BaBi2O5Sr (space group Pnma, #62) was studied in MACE-MPA-0 (machine-learned potential), where its formation energy equals -2.1 eV/atom.
Within PBEsol, AlPb2Ti5 (space group I4/mcm, #140) is found to have a formation energy of -0.2 eV/atom.
Within r2SCAN, O4TiV (space group Pmc21, #26) is found to have a formation energy of -3.0 eV/atom.
Within PET-MAD-S 1.6 (machine-learned potential), ScZr4N4 (space group I4/m) is found to have a formation energy of -1.9 eV/atom.
Experimentally, KTl (Cmce) has a formation enthalpy of -13.5 kcal/mol (298 K). KTl (space group P63/mmc, #194) was studied in r2SCAN, where its formation energy equals -0.1 eV/atom.
Within r2SCAN, CuAuB2S4 (space group P1) is found to have a formation energy of -0.3 eV/atom.
TiTa4C4 (space group I4/m) was studied in r2SCAN, where its formation energy equals -0.8 eV/atom.
PdTl2Br2Cl4 (space group I4/mmm) was studied in PET-MAD-S 1.6 (machine-learned potential), where its formation energy equals -0.9 eV/atom.
GeV7 (space group I4/mmm, #139) was studied in r2SCAN+SOC (remark: doubtful: it includes the strain energy of another functional's geometry), where its formation energy equals -0.1 eV/atom.
Within PBEsol, ordered Sn0.5Ge0.5 (space group P63mc, #186) is found to have a formation energy of 0.0 eV/atom.
Within r2SCAN+SOC, Ba2N3Ta (space group C2/c, #15) (remark: doubtful: it includes the strain energy of another functional's geometry) is found to have a formation energy of -1.3 eV/atom.
Within r2SCAN, Ag2Br2Cl3Cs3 (space group I4/mmm, #139) is found to have a formation energy of -1.6 eV/atom.
Within SG4, Ag2KRbTe2 (space group P-3m1, #164) (remark: doubtful: it includes the strain energy of another functional's geometry) is found to have a formation energy of -0.6 eV/atom.
Within SG4, Cu5Ge (space group C2/m, #12) (remark: doubtful: it includes the strain energy of another functional's geometry) is found to have a formation energy of 0.0 eV/atom.
Cd3Mg2S2Se3 (space group Cm, #8) was studied in HSE06, where its formation energy equals -1.1 eV/atom.
Ag2GaMg2Y2 (space group Cm, #8) was studied in LDA (remark: doubtful: it includes the strain energy of another functional's geometry), where its formation energy equals -0.3 eV/atom.
NbSn2S6 (space group C2/m) was studied in HSE06+D3(BJ) (remark: doubtful: it includes the strain energy of another functional's geometry), where its formation energy equals -0.7 eV/atom.
Within revTPSS, ordered Zn0.5Cd0.5Se (space group Pmn21, #31) (remark: doubtful: it includes the strain energy of another functional's geometry) is found to have a formation energy of -0.5 eV/atom.
Within HSE06, CdMg4S8Zn3 (space group P1, #1) is found to have a formation energy of -1.2 eV/atom.
Within HSE06, Ta2NbWC3 (space group R3m) (remark: doubtful: it includes the strain energy of another functional's geometry) is found to have a formation energy of -0.5 eV/atom.
Within HSE06, Nb3Ru5Ti2 (space group C2/m, #12) (remark: doubtful: it includes the strain energy of another functional's geometry) is found to have a formation energy of -0.6 eV/atom.
CdMg2Se3 (space group Cc, #9) was studied in PBEsol, where its formation energy equals -1.0 eV/atom.
Within r2SCAN+rVV10, AsS2 (space group P21, #4) is found to have a formation energy of -0.2 eV/atom.
In the lab, TlCu3S2 (C2/m) shows a formation enthalpy of -145.8 kJ/mol (298 K, EMF). TlCu3S2 (space group C2/m) was studied in PET-MAD-S 1.6 (machine-learned potential), where its formation energy equals -0.3 eV/atom.
Ge3La3Pd (space group Imm2, #44) was studied in r2SCAN, where its formation energy equals -0.9 eV/atom.
Within r2SCAN+D3(BJ), TaTe6Zr2 (space group C2/m, #12) is found to have a formation energy of -0.8 eV/atom.
Within PET-OMat-S (machine-learned potential), Au2CNRh2Sr4 (space group I4/mmm, #139) is found to have a formation energy of -0.6 eV/atom.
AlAuCu3Ga3Zr4 (space group R3m, #160) was studied in MACE-MPA-0 (machine-learned potential), where its formation energy equals -0.3 eV/atom.
Within r2SCAN+rVV10, Ca2AsH (space group P4/nmm) is found to have a formation energy of -1.1 eV/atom.
TbSeO3Cl (space group Pnma) was studied in r2SCAN, where its formation energy equals -2.2 eV/atom.
CaCdOS (space group Pmm2, #25) was studied in MACE-MPA-0 (machine-learned potential), where its formation energy equals -1.7 eV/atom.
Cd2SSeTe2Zn2 (space group P-4, #81) was studied in MACE-MPA-0+D3(BJ) (machine-learned potential), where its formation energy equals -0.5 eV/atom.